Relaxed structures from a DFT study of these cases:
- an O vacancy with added 2 H near the interface of SiO2 on the polar faces of Al0.25Ga0.75N
- an O vacancy near the interface of SiO2 on the polar faces of Al0.25Ga0.75N

They can include metastable forms and reference structures, such as a clean host or a free molecule. Learned potentials proposed many of the starting structures, and made any amorphous part.

A periodic cell (Al20Ga59H8N75O72Si33), relaxed in r2SCAN:
267
Lattice="11.4786 0 0 -0.4415 11.4701 0 0.8757 -0.6175 24.9292" pbc="T T T"
N 8.539 7.177 0.522
N 2.353 8.841 0.47
N 4.686 11.078 0.595
N 9.467 4.16 0.697
N 3.354 5.723 0.742
N 0.217 6.446 0.734
N 5.469 7.952 0.708
N 6.296 4.901 0.758
N 1.947 0.426 0.891
N 10.442 1.134 0.937
N 7.293 1.915 0.872
N 1.1 3.401 0.864
N 10.814 9.571 0.863
N 7.849 10.349 0.869
N 4.203 2.701 0.956
Ga 4.152 9.32 1.236
Ga 3.814 0.857 1.327
Ga 8.091 5.404 1.272
Ga 1.981 7.04 1.289
Ga 10.354 7.72 1.252
Ga 7.277 8.535 1.326
Al 1.116 10.075 1.299
Ga 6.852 0.1 1.365
Ga 9.085 2.396 1.418
Ga 2.856 3.978 1.441
Ga 11.218 4.702 1.363
Al 5.083 6.187 1.392
Al 0.66 1.666 1.473
Ga 5.979 3.179 1.51
Al 9.554 10.865 1.46
N 10.364 7.739 3.231
N 4.196 9.248 3.241
N 1.19 10 3.216
N 6.864 0.108 3.316
N 3.817 0.87 3.302
N 0.714 1.663 3.336
N 11.259 4.705 3.307
N 8.127 5.461 3.258
N 5.098 6.237 3.293
N 2.061 7.034 3.272
N 7.25 8.503 3.275
N 9.539 10.813 3.329
N 9.067 2.42 3.362
N 6.003 3.219 3.42
N 2.899 4.013 3.374
Ga 2.038 0.345 3.89
Ga 9.484 4.223 3.946
Al 6.414 4.99 3.929
Al 3.352 5.769 3.916
Ga 0.256 6.501 3.89
Ga 8.608 7.237 3.906
Al 5.517 8.009 3.882
Al 2.475 8.782 3.899
Ga 10.875 9.519 3.885
Ga 7.757 10.295 3.927
Ga 4.668 11.039 3.939
Ga 10.417 1.142 3.952
Ga 7.306 1.89 3.982
Ga 4.217 2.67 3.955
Ga 1.122 3.452 3.965
N 2.05 0.361 5.834
N 6.446 4.987 5.823
N 3.342 5.789 5.815
N 5.536 8.053 5.797
N 2.524 8.768 5.826
N 10.892 9.538 5.832
N 10.436 1.14 5.885
N 7.315 1.859 5.918
N 4.234 2.673 5.893
N 1.108 3.471 5.898
N 9.558 4.234 5.895
N 0.306 6.48 5.863
N 8.645 7.263 5.859
N 7.749 10.337 5.88
N 4.721 11.031 5.911
Al 2.045 7.019 6.439
Al 6.9 0.108 6.499
Ga 3.811 0.865 6.48
Ga 0.736 1.645 6.492
Ga 9.102 2.417 6.487
Ga 6.022 3.202 6.498
Ga 2.903 3.99 6.451
Al 11.299 4.733 6.468
Ga 8.197 5.484 6.533
Ga 5.129 6.261 6.489
Ga 10.427 7.766 6.479
Ga 7.313 8.539 6.498
Al 4.26 9.276 6.472
Ga 1.175 10.054 6.48
Ga 9.553 10.809 6.475
N 2.069 7.015 8.347
N 6.93 0.13 8.398
N 3.805 0.915 8.43
N 0.801 1.611 8.435
N 9.117 2.405 8.415
N 2.962 3.966 8.379
N 11.315 4.724 8.354
N 10.425 7.797 8.422
N 4.328 9.251 8.404
N 1.209 10.118 8.443
N 9.587 10.813 8.406
N 6.013 3.235 8.456
N 8.171 5.461 8.492
N 5.204 6.25 8.47
N 7.314 8.522 8.456
Al 4.251 2.705 8.931
Ga 10.469 1.131 9.023
Ga 1.181 3.449 9.001
Ga 9.561 4.188 9.037
Ga 3.41 5.734 9.035
Ga 0.271 6.514 8.99
Ga 2.513 8.802 8.971
Ga 4.719 11.103 8.99
Al 2.1 0.386 9.078
Ga 7.35 1.922 9.057
Al 6.449 4.962 9.135
Ga 8.672 7.264 9.11
Al 5.623 7.991 9.079
Ga 10.907 9.572 9.113
Ga 7.836 10.315 9.074
N 4.225 2.748 10.759
N 10.508 1.201 10.928
N 1.172 3.426 10.921
N 0.337 6.558 10.927
N 2.133 0.407 11.018
N 7.401 1.915 11.05
N 9.585 4.116 10.963
N 3.358 5.786 11.008
N 8.699 7.247 11.046
N 5.6 8.028 11.035
N 2.583 8.769 10.968
N 10.966 9.594 11.05
N 7.91 10.332 10.997
N 4.713 11.068 10.97
N 6.432 4.935 11.1
Al 2.057 7.032 11.293
Al 4.312 9.307 11.284
Ga 3.932 1.014 11.532
Al 0.766 1.681 11.509
Al 9.183 2.368 11.539
Ga 11.361 4.731 11.524
Ga 6.971 0.088 11.596
Ga 5.935 3.083 11.576
Ga 2.915 3.951 11.613
Ga 8.275 5.428 11.63
Ga 7.426 8.564 11.698
Ga 1.251 10.071 11.702
Ga 5.112 6.229 11.811
Ga 10.477 7.8 11.771
Ga 9.696 10.908 11.772
O 5.015 1.861 12.996
H 2.944 3.856 13.131
O 0.585 1.522 13.21
O 6.83 -0.229 13.349
H 9.238 1.755 13.265
O 11.392 5.112 13.291
H 10.497 7.855 13.3
O 8.656 5.149 13.362
O 1.509 9.565 13.44
O 7.396 8.765 13.508
O 4.919 6.078 13.635
H 1.073 1.957 13.915
Si 10.021 0.424 14.038
Si 10.049 5.1 14.165
Si 7.141 10.159 14.279
O 3.135 7.723 14.515
Si 5.068 2.181 14.604
O 6.251 3.324 14.67
Si 2.471 9.21 14.67
O 3.69 10.296 14.658
O 8.527 10.884 14.771
Si 3.996 6.387 14.928
O 10.03 3.703 14.987
O 3.6 2.68 15.078
O 2.875 5.209 15.197
O 10.053 6.325 15.243
O 10.662 1.202 15.331
O 5.44 0.93 15.544
O 1.045 3.124 15.569
O 6.158 9.983 15.565
Si 2.562 3.718 15.764
O 7.614 5.502 15.824
Si 4.781 10.805 15.76
Si 10.956 2.724 15.85
Si 6.955 4.008 15.976
O 1.742 9.29 16.091
Si 8.824 6.541 16.255
O 4.853 6.567 16.342
O 8.493 8.135 16.411
O 7.962 2.925 16.617
O 10.733 9.584 16.655
O 5.726 4.204 17.018
O 4.217 10.519 17.244
O 2.775 3.72 17.344
Si 0.719 9.289 17.315
Si 9.255 9.298 17.265
O 10.448 2.843 17.403
O 8.315 10.596 17.488
Si 5.398 5.674 17.626
O 9.295 6.091 17.737
Si 8.895 2.814 17.945
O 0.787 7.843 18.063
O 1.14 10.468 18.367
O 6.747 6.12 18.469
O 8.614 1.44 18.722
Si 2.923 4.502 18.734
O 4.213 5.49 18.704
O 6.563 -0.215 18.85
Si 8.15 -0.101 18.789
O 9.623 8.844 18.789
Si 4.55 10.949 18.769
Si 8.266 5.63 18.896
O 8.455 4.013 18.962
O 1.626 5.434 18.979
O 4.214 0.869 19.076
Si 1.2 6.948 19.353
O 3.102 3.317 19.806
O 4.133 9.722 19.755
Si 0.955 10.973 19.909
Si 3.372 1.763 20.138
O 2.477 7.643 20.061
Si 9.632 9.761 20.136
O 8.301 10.668 20.133
O 1.914 1.014 20.19
O 8.747 6.298 20.286
O 10.868 10.802 20.265
O 11.412 6.8 20.357
Si 3.054 8.999 20.728
O 1.807 10.021 20.9
Si 9.982 7.029 21.049
O 9.704 8.615 21.257
O 4.281 1.852 21.477
O 5.819 -0.253 22.056
O 3.602 8.619 22.215
Si 5.255 1.16 22.555
O 10.017 6.421 22.571
O 5.385 4.203 23.24
O 6.144 8.653 23.17
O 6.458 1.949 23.315
O 11.506 4.302 23.282
O 1.553 7.325 23.302
O 10.269 1.912 23.394
O 8.813 4.073 23.404
O 2.791 4.707 23.371
O 7.4 6.252 23.436
O 1.608 0.873 23.512
Ga 6.062 10.402 23.51
O 8.255 -0.56 23.569
O 4.696 6.626 23.568
O 8.733 8.328 23.645
Si 2.729 8.368 23.578
O 10.387 10.333 23.608
O 4.186 0.65 23.74
Ga 7.049 3.712 23.73
Ga 1.227 5.574 23.706
Si 8.951 6.741 23.732
O 2.067 9.864 23.719
Si 10.256 3.459 23.808
Ga 11.341 0.577 23.884
Si 4.243 5.085 23.871
Si 6.166 7.258 23.863
Si 8.914 9.864 24.023
Si 2.777 -0.053 24.062
H 8.143 1.266 24.775
H 2.004 2.777 24.768
H 11.637 9.042 24.771
H 5.167 2.116 24.87

A periodic cell (Al20Ga59H8N75O72Si33, charge +2), relaxed in r2SCAN:
267
Lattice="11.4786 0 0 -0.4415 11.4701 0 0.8757 -0.6175 24.9292" pbc="T T T"
N 8.517 7.144 0.516
N 2.336 8.809 0.474
N 4.656 11.045 0.599
N 9.442 4.13 0.7
N 3.326 5.692 0.743
N 0.195 6.422 0.727
N 5.443 7.915 0.709
N 6.269 4.87 0.766
N 1.92 0.4 0.884
N 10.412 1.107 0.943
N 7.263 1.884 0.882
N 1.069 3.372 0.864
N 10.787 9.539 0.865
N 7.818 10.312 0.877
N 4.168 2.67 0.961
Ga 10.326 7.688 1.239
Ga 4.126 9.285 1.228
Ga 3.781 0.826 1.319
Ga 11.191 4.676 1.35
Ga 8.064 5.373 1.26
Ga 1.956 7.009 1.281
Ga 7.248 8.497 1.314
Al 1.089 10.046 1.28
Ga 6.822 0.067 1.357
Ga 9.055 2.367 1.412
Ga 2.823 3.949 1.435
Al 5.053 6.153 1.388
Al 0.631 1.635 1.466
Ga 5.944 3.146 1.505
Al 9.525 10.834 1.451
N 10.328 7.704 3.231
N 4.155 9.212 3.244
N 1.151 9.967 3.215
N 6.82 0.072 3.322
N 3.773 0.837 3.306
N 0.674 1.627 3.338
N 11.22 4.672 3.305
N 8.086 5.425 3.256
N 5.053 6.202 3.298
N 2.021 6.998 3.278
N 7.207 8.466 3.275
N 9.499 10.778 3.332
N 9.026 2.387 3.367
N 5.955 3.185 3.425
N 2.855 3.978 3.377
Ga 1.996 0.31 3.877
Ga 10.376 1.108 3.936
Ga 4.168 2.637 3.946
Ga 9.445 4.192 3.93
Al 6.371 4.956 3.914
Al 3.308 5.731 3.911
Ga 0.218 6.463 3.877
Ga 8.568 7.2 3.882
Al 5.471 7.973 3.869
Al 2.433 8.746 3.888
Ga 10.837 9.483 3.867
Ga 7.714 10.258 3.906
Ga 4.62 11.003 3.923
Ga 7.261 1.859 3.965
Ga 1.08 3.418 3.952
N 1.995 0.325 5.841
N 6.391 4.953 5.818
N 3.285 5.743 5.826
N 8.594 7.222 5.846
N 5.473 8.014 5.799
N 2.47 8.729 5.838
N 10.844 9.498 5.837
N 10.382 1.102 5.89
N 7.257 1.829 5.915
N 4.171 2.638 5.901
N 1.053 3.428 5.897
N 9.509 4.2 5.895
N 0.257 6.434 5.87
N 7.691 10.299 5.881
N 4.657 10.992 5.914
Al 1.992 6.977 6.431
Ga 10.373 7.717 6.444
Ga 9.498 10.768 6.44
Al 6.832 0.077 6.461
Ga 3.754 0.831 6.469
Ga 0.683 1.611 6.474
Ga 9.043 2.388 6.453
Ga 5.957 3.172 6.472
Ga 2.836 3.947 6.455
Al 11.251 4.685 6.462
Ga 8.142 5.447 6.507
Ga 5.07 6.218 6.472
Ga 7.255 8.488 6.453
Al 4.203 9.24 6.462
Ga 1.128 10.018 6.46
N 6.841 0.103 8.373
N 3.732 0.878 8.443
N 0.726 1.565 8.444
N 9.048 2.379 8.402
N 5.933 3.206 8.444
N 2.868 3.914 8.405
N 11.265 4.662 8.368
N 2.011 6.974 8.361
N 10.364 7.741 8.404
N 7.242 8.461 8.423
N 4.258 9.214 8.437
N 9.517 10.763 8.411
N 8.106 5.427 8.482
N 5.133 6.204 8.469
N 1.157 10.083 8.462
Ga 10.394 1.108 8.945
Al 4.179 2.67 8.927
Ga 7.266 1.902 8.997
Ga 9.496 4.169 9.006
Ga 3.346 5.677 9.028
Ga 0.21 6.456 8.963
Ga 2.447 8.752 8.958
Ga 10.861 9.5 9.027
Ga 7.717 10.26 8.954
Ga 4.642 11.074 8.979
Al 2.032 0.364 9.075
Ga 1.104 3.378 9.058
Al 6.386 4.925 9.116
Ga 8.607 7.222 9.083
Al 5.559 7.938 9.055
N 4.148 2.713 10.763
N 10.367 1.126 10.911
N 0.266 6.5 10.899
N 7.753 10.272 10.895
N 7.318 1.909 10.993
N 1.054 3.284 11.03
N 9.519 4.093 10.95
N 3.285 5.72 11.013
N 8.64 7.221 11.035
N 5.536 7.983 11.019
N 2.497 8.722 11.049
N 10.905 9.541 11.032
N 4.639 11.035 11.008
N 2.059 0.382 11.058
N 6.375 4.906 11.093
Al 1.983 6.953 11.279
Al 4.253 9.258 11.254
Ga 9.514 10.786 11.316
Al 9.072 2.365 11.41
Ga 6.89 0.101 11.536
Ga 3.883 1.004 11.546
Ga 11.291 4.683 11.537
Al 0.619 1.516 11.623
Ga 5.861 3.074 11.575
Ga 2.829 3.884 11.647
Ga 8.208 5.401 11.632
Ga 1.199 10.05 11.606
Ga 7.341 8.509 11.669
Ga 5.046 6.186 11.785
Ga 10.415 7.715 11.756
O 5.015 1.926 13.018
O 11.678 0.793 13.218
H 2.895 3.818 13.164
O 7.085 0.051 13.308
H 9.411 1.893 13.331
O 11.377 5.171 13.274
H 10.551 7.884 13.273
O 8.662 5.209 13.357
O 7.451 8.927 13.439
O 4.943 6.16 13.614
O 1.621 9.892 13.607
H 0.993 10.504 14.033
Si 10.325 0.878 14.112
Si 7.422 10.38 14.124
O 9.028 10.958 14.112
Si 10.048 5.21 14.175
O 3.119 7.788 14.44
Si 5.106 2.297 14.625
O 6.289 3.439 14.678
O 4.023 10.24 14.694
Si 2.723 9.294 14.818
Si 4.028 6.46 14.905
O 3.642 2.78 15.118
O 10.056 3.852 15.051
O 2.909 5.306 15.169
O 10.067 6.471 15.207
O 5.506 1.038 15.541
O 6.589 10.33 15.526
O 10.67 1.433 15.568
O 1.071 3.323 15.658
Si 2.611 3.835 15.8
O 7.647 5.66 15.801
Si 5.091 10.913 15.776
Si 11.005 2.986 16.011
Si 6.988 4.162 15.978
O 1.925 9.454 16.168
O 4.864 6.734 16.304
Si 8.869 6.677 16.264
O 8.609 8.285 16.451
O 10.897 9.646 16.636
O 7.994 3.096 16.655
O 5.746 4.388 16.994
O 4.53 10.532 17.232
Si 9.421 9.417 17.305
O 2.862 3.881 17.365
Si 0.846 9.343 17.378
O 10.469 3.156 17.533
O 8.54 10.766 17.485
Si 5.431 5.859 17.608
O 9.328 6.183 17.732
Si 8.899 3.014 18.012
O 0.912 7.86 18.029
O 6.781 6.333 18.419
O 1.245 10.5 18.439
O 8.692 1.598 18.73
O 4.263 5.685 18.698
Si 8.325 0.034 18.804
Si 3.036 4.619 18.775
O 9.824 8.994 18.821
Si 4.742 10.972 18.795
O 6.747 -0.165 18.892
Si 8.268 5.8 18.903
O 8.383 4.18 19.022
O 4.356 0.872 19.067
O 1.72 5.497 19.104
Si 1.263 7.021 19.393
O 4.298 9.72 19.739
O 3.346 3.401 19.772
Si 1.553 -0.374 19.958
O 2.024 1.167 20.099
Si 3.523 1.831 20.098
O 2.486 7.801 20.094
O 8.499 10.826 20.141
Si 9.798 9.882 20.198
O 8.75 6.491 20.27
O 11.432 6.893 20.338
O 11.053 10.883 20.387
Si 3.186 9.099 20.758
O 2.062 10.251 20.951
Si 10.018 7.127 21.065
O 9.788 8.718 21.3
O 4.364 1.873 21.473
O 5.826 -0.273 22.06
O 3.659 8.649 22.25
Si 5.272 1.139 22.573
O 10.022 6.439 22.55
O 5.373 4.169 23.246
O 6.149 8.618 23.174
O 11.486 4.287 23.287
O 1.587 7.286 23.265
O 6.465 1.915 23.362
O 10.24 1.893 23.396
O 8.803 4.08 23.412
O 2.776 4.658 23.371
O 7.385 6.218 23.429
O 1.58 0.841 23.505
Ga 6.046 10.363 23.513
O 4.675 6.594 23.565
Si 2.74 8.345 23.575
O 8.718 8.295 23.645
O 10.367 10.306 23.637
O 7.794 10.883 23.584
O 4.164 0.622 23.722
Ga 7.04 3.692 23.733
Ga 1.222 5.548 23.694
Si 8.939 6.706 23.716
O 2.039 9.824 23.733
Si 10.239 3.44 23.807
Ga 11.313 0.556 23.882
Si 4.225 5.049 23.866
Si 6.15 7.22 23.858
Si 2.755 -0.083 24.046
Si 8.891 9.831 24.029
H 8.105 1.237 24.784
H 1.977 2.746 24.767
H 11.606 9.016 24.772
H 5.137 2.09 24.875

A periodic cell (Al20Ga59H8N75O72Si33, charge +1, net moment 1 μB), relaxed in r2SCAN:
267
Lattice="11.4786 0 0 -0.4415 11.4701 0 0.8757 -0.6175 24.9292" pbc="T T T"
N 8.524 7.151 0.518
N 2.339 8.818 0.459
N 4.665 11.055 0.59
N 9.45 4.137 0.692
N 3.336 5.7 0.734
N 0.202 6.426 0.722
N 5.452 7.926 0.699
N 6.279 4.878 0.756
N 1.928 0.405 0.876
N 10.422 1.114 0.934
N 7.273 1.893 0.871
N 1.081 3.379 0.857
N 10.797 9.548 0.855
N 7.828 10.324 0.87
N 4.181 2.679 0.951
Ga 10.337 7.696 1.24
Ga 4.133 9.294 1.224
Ga 3.792 0.835 1.317
Ga 8.074 5.379 1.264
Ga 1.964 7.018 1.278
Ga 7.257 8.508 1.315
Al 1.099 10.053 1.283
Ga 6.831 0.078 1.357
Ga 9.065 2.375 1.411
Ga 2.836 3.957 1.432
Ga 11.201 4.681 1.351
Al 5.063 6.163 1.383
Al 0.641 1.643 1.463
Ga 5.956 3.155 1.503
Al 9.536 10.842 1.45
N 10.342 7.714 3.222
N 4.17 9.223 3.232
N 1.167 9.976 3.206
N 6.835 0.084 3.313
N 3.79 0.847 3.295
N 0.69 1.638 3.33
N 11.236 4.68 3.299
N 8.101 5.435 3.252
N 5.07 6.212 3.288
N 2.037 7.008 3.267
N 7.223 8.477 3.268
N 9.515 10.789 3.324
N 9.041 2.397 3.359
N 5.972 3.195 3.418
N 2.872 3.988 3.369
Ga 2.014 0.32 3.879
Ga 10.393 1.119 3.938
Ga 4.186 2.645 3.95
Ga 9.461 4.201 3.934
Al 6.386 4.966 3.917
Al 3.325 5.742 3.909
Ga 0.233 6.474 3.878
Ga 8.584 7.211 3.885
Al 5.487 7.984 3.869
Al 2.45 8.756 3.888
Ga 10.853 9.493 3.867
Ga 7.73 10.27 3.909
Ga 4.637 11.014 3.925
Ga 7.278 1.869 3.968
Ga 1.098 3.427 3.954
N 2.021 0.337 5.83
N 6.411 4.964 5.815
N 3.309 5.754 5.817
N 8.616 7.236 5.841
N 5.496 8.026 5.79
N 2.494 8.741 5.824
N 10.865 9.51 5.821
N 10.406 1.116 5.88
N 7.279 1.839 5.911
N 4.194 2.646 5.897
N 1.077 3.441 5.891
N 9.53 4.212 5.891
N 0.278 6.449 5.858
N 7.712 10.311 5.87
N 4.681 11.005 5.904
Al 2.015 6.99 6.429
Ga 9.522 10.779 6.442
Al 6.857 0.085 6.469
Ga 3.777 0.837 6.482
Ga 0.709 1.621 6.478
Ga 9.067 2.397 6.462
Ga 5.98 3.182 6.481
Ga 2.862 3.959 6.459
Al 11.275 4.701 6.461
Ga 8.163 5.461 6.509
Ga 5.092 6.233 6.478
Ga 10.397 7.736 6.453
Ga 7.277 8.504 6.463
Al 4.226 9.253 6.465
Ga 1.147 10.03 6.464
N 2.038 6.985 8.343
N 6.874 0.112 8.371
N 3.768 0.883 8.449
N 0.764 1.579 8.432
N 9.074 2.391 8.404
N 5.96 3.217 8.447
N 2.905 3.928 8.401
N 11.294 4.683 8.357
N 10.391 7.763 8.402
N 7.269 8.479 8.423
N 4.292 9.231 8.417
N 1.18 10.097 8.435
N 9.546 10.776 8.383
N 8.129 5.441 8.475
N 5.16 6.221 8.468
Al 4.206 2.677 8.939
Ga 10.43 1.102 8.956
Ga 7.292 1.904 9.002
Ga 1.134 3.395 9.049
Ga 9.526 4.188 8.996
Ga 3.37 5.697 9.031
Ga 0.239 6.481 8.967
Ga 2.472 8.773 8.96
Ga 7.77 10.279 8.985
Ga 4.683 11.078 9.002
Al 2.059 0.362 9.088
Al 6.41 4.94 9.122
Ga 8.636 7.24 9.082
Al 5.584 7.96 9.063
Ga 10.884 9.535 9.067
N 4.182 2.716 10.773
N 10.424 1.168 10.878
N 9.548 4.125 10.938
N 0.299 6.521 10.903
N 7.801 10.288 10.898
N 2.088 0.388 11.047
N 7.352 1.91 11.003
N 1.1 3.329 11.007
N 3.315 5.741 11.013
N 8.667 7.231 11.028
N 5.563 7.999 11.032
N 2.536 8.734 10.962
N 10.943 9.564 11.016
N 4.694 11.042 11.04
N 6.399 4.916 11.097
Al 9.119 2.38 11.34
Al 2.018 6.992 11.268
Al 4.263 9.268 11.275
Ga 11.325 4.709 11.531
Ga 6.958 0.095 11.578
Ga 3.896 0.995 11.552
Al 0.667 1.56 11.59
Ga 5.895 3.073 11.571
Ga 2.865 3.907 11.642
Ga 8.236 5.42 11.63
Ga 7.383 8.537 11.644
Ga 9.568 10.836 11.569
Ga 10.45 7.771 11.738
Ga 1.225 10.049 11.71
Ga 5.072 6.203 11.805
O 5.061 1.872 13.014
O 11.775 1.039 13.241
H 2.944 3.839 13.159
O 11.374 5.154 13.283
H 10.518 7.868 13.267
O 7.332 0.054 13.355
H 9.311 1.735 13.367
O 8.656 5.186 13.361
O 7.501 8.879 13.454
O 1.653 9.694 13.45
O 4.953 6.157 13.636
Si 10.381 0.86 14.033
Si 10.044 5.179 14.174
Si 7.375 10.274 14.213
Si 5.105 2.235 14.62
O 3.14 7.76 14.561
O 9.043 10.833 14.613
O 6.284 3.378 14.707
Si 2.574 9.28 14.694
O 3.901 10.246 14.693
Si 4.04 6.443 14.942
O 3.637 2.716 15.098
O 10.053 3.818 15.054
O 2.944 5.255 15.199
O 10.041 6.432 15.227
H 9.652 10.279 15.152
O 5.509 0.977 15.538
O 10.683 1.388 15.531
O 6.44 10.192 15.523
O 1.075 3.306 15.666
Si 2.626 3.781 15.794
O 7.643 5.555 15.839
Si 4.964 10.853 15.771
Si 11.013 2.93 15.986
Si 6.984 4.06 16.017
O 1.78 9.44 16.082
O 4.906 6.64 16.346
Si 8.845 6.584 16.288
O 8.514 8.185 16.494
O 10.724 9.61 16.637
O 7.999 2.992 16.679
O 5.764 4.28 17.059
Si 0.75 9.346 17.302
O 4.449 10.516 17.255
O 2.899 3.785 17.364
Si 9.291 9.307 17.385
O 10.483 3.073 17.521
O 8.384 10.637 17.545
Si 5.437 5.76 17.646
O 9.331 6.116 17.757
Si 8.925 2.922 18.019
O 0.818 7.882 18.011
O 1.116 10.514 18.374
O 6.787 6.23 18.472
O 4.258 5.593 18.731
O 8.729 1.507 18.753
Si 2.994 4.571 18.754
Si 4.659 10.986 18.799
O 6.655 -0.11 18.938
Si 8.24 -0.022 18.854
Si 8.282 5.709 18.931
O 9.741 8.904 18.876
O 8.42 4.09 19.038
O 1.677 5.488 18.977
O 4.255 0.878 19.05
Si 1.229 7.003 19.328
O 3.198 3.378 19.812
O 4.233 9.738 19.752
Si 1.458 -0.42 19.918
O 2.488 7.738 20.02
O 1.954 1.105 20.137
Si 3.434 1.81 20.112
Si 9.725 9.829 20.231
O 8.392 10.73 20.184
O 8.77 6.408 20.298
O 11.44 6.855 20.334
O 10.952 10.869 20.354
Si 3.12 9.052 20.719
O 1.929 10.138 20.885
Si 10.03 7.079 21.074
O 9.786 8.667 21.328
O 4.327 1.855 21.457
O 5.815 -0.271 22.058
O 3.616 8.619 22.207
Si 5.261 1.145 22.557
O 10.04 6.424 22.575
O 5.376 4.177 23.236
O 6.139 8.628 23.16
O 6.463 1.927 23.327
O 11.498 4.278 23.279
O 1.562 7.299 23.272
O 10.244 1.894 23.389
O 8.807 4.074 23.401
O 2.78 4.678 23.36
O 7.393 6.227 23.423
O 1.585 0.849 23.497
Ga 6.048 10.374 23.51
O 4.684 6.602 23.555
Si 2.728 8.35 23.561
O 8.718 8.3 23.648
O 10.369 10.313 23.617
O 7.799 10.885 23.568
O 4.165 0.642 23.721
Ga 7.042 3.697 23.726
Ga 1.22 5.552 23.694
Si 8.945 6.712 23.725
O 2.055 9.841 23.704
Si 10.244 3.44 23.802
Ga 11.32 0.56 23.879
Si 4.231 5.06 23.861
Si 6.157 7.231 23.851
Si 2.761 -0.071 24.044
Si 8.897 9.838 24.025
H 8.119 1.245 24.774
H 1.986 2.754 24.76
H 11.617 9.022 24.763
H 5.146 2.098 24.865
